Calculated properties

compound, symmetry, system, method, remark, result
MgSn2P2, Cmc21, -, HSE06, -, formation energy -0.19 eV per atom
orthorhombic Cr2FeAl, Pmmm, (001) plane strained biaxially by -1.2%, PET-OMat-S (machine-learned potential), without LO-TO splitting, highest zone-center phonon 415 cm⁻¹
tetragonal Cu3P2, P-4m2, -, PBEsol, -, "resistivity times mean free path, ρλ (along c) 14.60 10⁻¹⁶ Ω m²"
monoclinic RbKSe5, Cm, -, PET-OMat-S (machine-learned potential), -, shear modulus (Hill average) 6.90 GPa; Young's modulus (Hill average) 17.59 GPa; Poisson's ratio (Hill average) 0.275; longitudinal speed of sound in a polycrystal 2.387 km/s; transverse speed of sound in a polycrystal 1.329 km/s; elastic Debye temperature 139.4 K
CdHg2Te3, I-4m2, -, PBEsol+D3(BJ), -, calculated band gap 0.00 eV
monoclinic CsLiMgS2, C2/m, -, HSE06, -, calculated band gap 4.23 eV
tetragonal Ca2ScAgO4, P4/mmm, -, r2SCAN, doubtful, hole mass (harmonic mean over directions) 0.986 m_e
monoclinic Zr3TiP2Se4, Pm, -, HSE06+D3(BJ), -, volume 20.1 Å³ per atom
monoclinic Rb2CdZn2O4, C2/m, -, TPSS, -, electron effective mass 0.32 electron masses
Ti3Rh2NiGaAl2, Amm2, -, LDA, -, density of states within about 0.2 eV of the Fermi level 0.511 states/eV per atom
monoclinic Zn6TaV3O16, Cm, -, r2SCAN+D3(BJ)-ATM, -, volume 11.3 Å³ per atom
rhombohedral SrMgAuAg, R3m, -, r2SCAN, -, "density of states within about 0.2 eV of the Fermi level 0.442 states/eV per atom; mean Fermi velocity 7.492 10⁵ m/s; Drude plasma energy (mean over directions) 5.668 eV; Drude plasma energy (in the basal plane) 6.340 eV; Drude plasma energy (along c) 3.996 eV; resistivity times mean free path, ρλ (mean over directions) 13.45 10⁻¹⁶ Ω m²"
trigonal Ti2SiO6, P-31m, -, WC, -, calculated smallest direct gap 2.204 eV
rhombohedral Li4AgCl5, R3m, +2% [1-100] uniaxial strain, evGW0@r2SCAN, -, calculated band gap 5.51 eV
ZnO, -, -2.25% biaxial (10-10) strain at constant perpendicular cell length, r2SCAN, -, "energy relative to the unstrained cell 12.75 meV/atom; mean in-plane stress, positive in tension -8.016 GPa"
tetragonal Ca2PtAuN, P4/mmm, -, HSE06, -, lowest optical phonon at the zone centre (negative if imaginary) 36.49 cm⁻¹
cubic HfFe5, F-43m, -, PBEsol+SOC, -, magnetic moment 1.78 μB per atom
rhombohedral CuNbO3, R-3, -, MACE-MPA-0 (machine-learned potential), without LO-TO splitting, highest zone-center phonon 674 cm⁻¹
CuPbAsO4, P-1, -0.75% biaxial strain in the (001) plane, PBEsol, -, static dielectric constant 13.5
HfNb2TaC4, P2/m, -, r2SCAN, -, volume 11.5 Å³ per atom
Y2Si3, Fdd2, -, HSE06, doubtful: it includes the strain energy of another functional's geometry, formation energy -0.66 eV per atom
orthorhombic Mo2SiGe, Amm2, -, PBEsol+SOC, -, calculated band gap 0.00 eV
SrFeCoSi2, F222, -, r2SCAN, -, density of states within about 0.4 eV of the Fermi level 0.550 states/eV per atom
tetragonal ZrTiPdIn, P4mm, -, rSCAN, doubtful, mean Fermi velocity 2.950 10⁵ m/s